orthorhombic antimony trioxide [Pccn, no. 56] (uniaxial strain ∥ [001]: -2.25%) was studied in HSE06@PBE, where its calculated Eg^dir equals 2.786 eV. As measured, unstrained Sb2O3 (orthorhombic, Pccn) has an optical gap of 3.3 eV.
Within PBEsol, monoclinic CoPdPtY4 [P2/m, no. 10] is found to have a Debye temperature from elastic constants of 238.3 K.
Within r2SCAN, Co5Pd4Ni [P3m1] is found to have an electronic density of states near the Fermi level (within about 0.2 eV) of 0.822 states/eV per atom, a spin polarization P close to the Fermi level of -69.58 % and a max. atomic spin moment ms of 2.212 μB.
Within LDA, Ca2TeF2 [P-3m1] (-1% biaxial strain in the (11-20) plane) (remark: doubtful) is found to have a hole conductivity effective mass (directional harmonic mean) of 0.555 m_0.
orthorhombic C10H6As4Se4 [Fmmm, no. 69] was studied in r2SCAN+D3(BJ)-ATM, where its conduction-band effective mass equals 0.41 m_0.
rhombohedral CdMg3Se2Te2 [R3m, no. 160] (pressurized to 2 GPa) was studied in r2SCAN, where its average volume per atom equals 29.2 Å³ per atom.
cubic Mn4MoTi [F-43m, no. 216] (-1.6% (001) biaxial strain) was studied in PBEsol, where its calculated band gap equals 0.00 eV.
thoreaulite (O6SnTa2) was studied in PBEsol, where its median of the energy distribution of optical transitions equals 5.855 eV.
Within HSE06, monoclinic PtS4Sn [P2/m, no. 10] is found to have a calculated Eg^dir of 2.194 eV and a hole conductivity effective mass (directional harmonic mean) of 0.690 m_0.
Within rVV10, tetragonal CoSe2Zn [P-4m2, no. 115] (remark: not the ground state) is found to have a min. optical phonon freq. at Γ (imag. as negative) of 68.12 cm-1.
Within HSE06+D3, triclinic C10H16N2O2 [P-1, no. 2] (pressurized to 1 GPa) is found to have a calculated Eg^dir of 4.207 eV.
Within r2SCAN, monoclinic AuV2 [C2/m, no. 12] (+0.5% (100) biaxial strain) is found to have an electronic density of states near the Fermi level (within about 0.2 eV) of 0.941 states/eV per atom, a strain energy per atom of 0.524 meV atom⁻¹ and a mean in-plane normal stress in the tension-positive convention of 1.188 GPa.